DFT results

According to DFT (PBEsol), baddeleyite-type titanium(IV) oxide [P2₁/c] (biaxial ε∥ = +3%, (100) plane) (remark: doubtful) has a lattice constant a of 4.754 Å, a longest distance from Ti to its first shell of neighbours of 2.435 Å and a strain normal to the (100) plane of -0.952 %.
According to PET-MAD-S 1.6 (machine-learned potential), trigonal ordered Sc₀.₅Ga₀.₅N [P3m1] has an elastic constant C44 of 58.87 GPa.
According to DFT (PBE), rhombohedral V₃InO₆ [R3] (spin-polarized, FM) has a lattice constant a of 6.058 Å, a lattice constant c of 21.74 Å, a density of 2.621 g/cm³ and a mean distance to the nearest neighbour of 1.770 Å.
At the r2SCAN meta-GGA level, V3W [Fm-3m] shows a volume of 14 Å³/atom.
At the SCAN level, orthorhombic zirconium orthogermanate (ZrGeO₄) [Cmmm] shows a formation energy of -2.7 eV/atom.
At the PET-OMat-S (machine-learned potential) level, hexagonal ordered Ge₁.₅Si₁.₅N₄ [P6̄] (-0.5% [0001] uniaxial strain) shows a volume of 12 Å³/atom.
At the revPBE level, rock-salt rubidium chloride [Fm3̄m] shows a mean electronic relative permittivity of 2.162, a long-wavelength refractive index (mean over directions) of 1.470 and a birefringence (extraordinary less ordinary index) of 0.000. In experiments on it, the electronic permittivity is 2.19 and the refractive index is 1.4936 (cubic, at 589 nm).
At the r2SCAN meta-GGA level, ideal beta-cristobalite germanium oxide shows a mean electron effective mass of 0.34 m_e.
At the revPBE level, cubic BeNi [Pm3̄m] shows a computed band gap of 0.0 eV.
At the DFT (PBEsol) level, cubic elemental gallium (Ga) [I4̄3d] (remark: doubtful) shows an energy relative to the Cmce structure of 1.98 meV/atom.
At the DFT (PBE) level, Rb2WCl6 [Fm-3m] shows a density of states within about 0.2 eV of the Fermi level of 1.325 states/eV per atom.
According to DFT-LDA, AlGa3O6 [R-3] has a volume of 9 Å³/atom.